First-principles data

compound, symmetry, system, method, result
ordered Sc0.2Al0.8N, "Immm, orthorhombic", -, DFT-PBEsol, longitudinal sound velocity vl (polycrystalline) 11.04 km s⁻¹; vt (polycrystal) 6.833 km s⁻¹; Debye temperature ΘD from the average sound velocity 1081 K
Zn6STe5, "P3m1, trigonal", +3% biaxial strain in the (10-10) plane, DFT-r2SCAN, volume per atom 28.1 Å^3/atom